Simulation summary

Ni(CO)4* on NiSi(010) (Ni/Si termination, cell with b < a < c) | rev-vdW-DF2 | d_max(C-O) within the adsorbate 1.43 angstrom
reaction RuF5(g) + Si2H6(g) → Ru(SiH3)F4(g) + SiH3F(g) | ωB97X-D3(BJ) (remark: spin-contaminated; a species has a lower, rearranged form; a species is a high-lying doublet, not what would really form) | reaction entropy change ΔS at 298 K and a pressure of 1 bar 17.7 J/(mol K) | ZPE contribution to the enthalpy of reaction 2.7 kJ mol⁻¹
wurtzite Ga0.75Sc0.25N with B on 8.33% of the cation sites, stress-free, one quasi-random Ga32Sc12B4N48 cell, uniform polarization reversal through the layered hexagonal structure | r2SCAN+rVV10 | spontaneous polarization P_s (half the switched charge along c) 126.4 μC cm⁻² | mean anion travel with respect to the cation sublattice 1.226 angstrom | effective charge of an anion over its travel -3.01 e
amorphous In-Ga-Zn-O (In:Ga:Zn = 4:1:1), In atom (neighbours O at 2.06, 2.12, 2.15, 2.17 and 2.23 Å; nearest metal In at 3.16 Å; 3.5 Å from the defect) at interstitial H (charge +1; as a hydroxyl; nearest metals In at 2.6 Å, In at 2.6 Å, In at 2.7 Å, In at 3.2 Å and In at 3.5 Å) | HSE06 ΔSCF on r2SCAN geometries (remark: not checked against measurements; a learned potential made the glass; the structure isn't a minimum in HSE06; without the cell's charged background, about 0.2 eV higher per unit of positive charge) | In 3d core-level binding energy shift relative to the In average in the defect-free film 0.10 eV
hydrolytic cleavage of the silicon–nitrogen bond of the SiCN model compound Si(OH)3-NHCH3 by H3O⁺ in aqueous acid, 3 further explicit waters, etchant at 1 mol/L, associative path | ωB97M-V/C-PCM//B3LYP-D4 (remark: this method missed its lab check; the change with temperature is unreliable; ωB97M-V's Si-N barriers are far below those from measured etch rates) | log₁₀(k_TST/s⁻¹) per bond (80 °C, [etchant] = 1 M) 6.8 | log₁₀(k_TST/s⁻¹) per bond (160 °C, [etchant] = 1 M) 8.0
amorphous In-Ga-Zn-O (In:Ga:Zn = 1:1:2), O atom (bonded to 2 Ga and 1 Zn; 2.28 Å from the defect) at interstitial H (charge -1; as a hydroxyl; nearest metals Zn at 2.5 Å, In at 2.6 Å, Zn at 2.6 Å, Zn at 2.9 Å and Zn at 3.0 Å) | r2SCAN meta-GGA (remark: such values missed their lab check; a learned potential made the glass; it may ionize in a larger cell; metals trap two of the electrons, and in HSE06 such forms are almost never as stable as charge +1; includes a lasting rearrangement of the glass) | NQCC C_Q for ¹⁷O 4.70 MHz | electric-field-gradient (EFG) asymmetry η 0.45
sinoite (Si2ON2), silicon-site erbium | HSE06 hybrid DFT | d_NN(Er–O) at q = +3 2.06 angstrom | Er displacement from the ideal lattice site, charge state +3 2.48 angstrom | d_NN(Er–O) at q = 0 2.03 angstrom | Er displacement from the ideal lattice site, charge state 0 0.78 angstrom | d_NN(Er–O) at q = -1 2.03 angstrom | Er displacement from the ideal lattice site, charge state -1 0.35 angstrom
gaseous c-C2H4O, name: ethylene oxide | ωB97M-V//ωB97X-D3(BJ) (remark: not checked against measurements; spin-contaminated; the ion is at best metastable) | vertical detachment energy of the rearranged anion 1.65 eV